First-principles data

one Ni adatom at the triangular-microfaceted B step of the Mg(0001) surface was studied in r2SCAN+rVV10 (remark: this method missed its lab check on metal adatoms; the adatom is metastable, as it's lower once it enters or rearranges the surface), where its Ead at the lower side of the step edge (isolated-atom reference, negative = stable) equals -3.744 eV. Within RPBE, a single Au adatom at a close-packed step of Nb(110) (remark: the same calculation in r2SCAN+rVV10 missed its lab check on metal adatoms; the slab's magnetism may be an artefact) is found to have an Ead at the lower side of the step edge (isolated-atom reference, negative = stable) of -3.699 eV.